Calculated properties

[PBE0-D3(BJ) on r²SCAN+rVV10 geometries] amorphous Si30B8O72 (borosilicate glass, 4 B : 15 Si), reaction Si-O + H2 → Si-H + H-O of one molecule with one Si-O bond, one typical bond, r = 1.62 Å, θ(Si–O–Si) = 136°, nearest neighbors of attacked Si: 4 O, of leaving O: 2 Si (remark: barely checked against measurements; the glass is a bond-switching model; probably about 0.2 eV too low, to judge by coupled cluster on molecules): transition-state energy (relative to the free gas and the empty glass) = 2.62 eV, activation barrier (from the molecule's lowest state beside the bond) = 2.56 eV
[DFT-r2SCAN] AuAl2 in Fm-3m, S migration by the interstitial mechanism, at rest S takes a site of Au and pushes that atom out, at the highest saddle for diffusion in three dimensions, S next to 2 Al and 2 Au, host Al displaced off the lattice sites: shortest S-Al distance = 2.19 Å, shortest S-Au distance = 2.35 Å, distance of S from the nearest ideal Al site (a vacated one) = 1.53 Å, length of S's hop = 2.00 Å
[rev-vdW-DF2] Ni(iPr-amd)2* → Ni(CH3CH(CH2)NC(CH3)NCH(CH3)CH3)(iPr-amd)* + H* on Al/Ni-terminated NiAl(110) at a C2H5 precoverage of 4.9 nm⁻², 1.64 nm² cell, iPr-amd: N,N'-diisopropylacetamidinate (remark: this method missed its lab check on clean surfaces' barriers; the barrier may be too high, as the path starts above the reactants' lowest state; the clean surface was searched harder than the layer; it binds differently on the clean surface): energy of the transition state less that on the clean surface, both relative to the gas = 2.39 eV
[LAK on r²SCAN geometries] amorphous indium gallium zinc oxide with an atomic ratio of In:Ga:Zn = 1:1:2, Ga atom (bonded to 4 O at 1.82 to 1.88 Å), defect-free quenched configuration #7 (remark: such values missed their lab check; a learned potential made the glass): quadrupole coupling C_Q of ⁷¹Ga = 18.0 MHz
[DFT-r2SCAN] Ga2O3 in the amorphous state, O atom (bonded to 3 Ga; 3.30 Å from the defect) (the higher in shift of 2 such) at interstitial H (charge -1; as H on metal; nearest metals Ga at 1.6 Å, Ga at 2.8 Å, Ga at 2.9 Å, Ga at 3.0 Å and Ga at 3.2 Å) (remark: not checked against measurements; a learned potential made the glass; usually not the lowest form at this charge; without the cell's charged background, about 0.2 eV higher per unit of positive charge; with the core hole its sign may differ): initial-state O 1s binding-energy shift (relative to its element's mean in the defect-free film) = 0.79 eV, initial-state O 1s binding-energy shift (relative to the same atom without the defect) = -0.07 eV
[DFT-r2SCAN] amorphous In-Ga mixed oxide with a molar In-to-Ga ratio of 1:5, Ga atom (with a share of the trapped electrons; neighbours O at 1.87, 1.88 and 1.92 Å; nearest metal Ga at 2.41 Å; 2.88 Å from the defect) at interstitial H (charge -1; as a hydroxyl; nearest metals Ga at 2.6 Å, Ga at 2.7 Å, Ga at 2.8 Å, Ga at 2.9 Å and Ga at 3.0 Å) (remark: not checked against measurements; a learned potential made the glass; metals trap two of the electrons, and in HSE06 such forms are almost never as stable as charge +1; includes a lasting rearrangement of the glass; without the cell's charged background, about 0.2 eV higher per unit of positive charge; with the core hole its sign may differ): initial-state Ga 1s binding-energy shift (relative to its element's mean in the defect-free film) = -0.16 eV, initial-state Ga 1s binding-energy shift (relative to the same atom without the defect) = 0.13 eV
[RPBE on r²SCAN geometries] orthorhombic rhodium monosilicide in Pnma, Li diffusion via vacancies, Si-site species + V_Si pair, cell setting b < a < c, chemical-potential range cut off by elemental precipitation or spontaneous vacancies, stability against other compounds not imposed (remark: the same calculation in r2SCAN missed its lab check; diffusion in real samples may be far faster): activation energy of diffusion with equilibrium vacancies (Rh-rich) = 1.72 eV, activation energy of diffusion with equilibrium vacancies (Si-rich) = 3.30 eV
[r²SCAN on HSE06 geometries] w-aluminium nitride, substitutional Ca impurity at the Al site complexed with a substitutional Zn impurity at the Al site (Ca_Al–Zn_Al), charge 0, spin 1, about C1 symmetry, nucleus: Al with 4 N at 1.86 to 1.90 Å, 1.9 Å from the atom with the most spin, the lower in isotropic coupling's size of 2 such: quadrupole coupling eQVzz/h of ²⁷Al = 5.48 MHz, net spin on the atom (in its Voronoi cell) = -0.005 electrons